According to r²SCAN+rVV10, CsBaCa2SnSb (P4/nmm) has a formation energy of -0.92 eV atom⁻¹.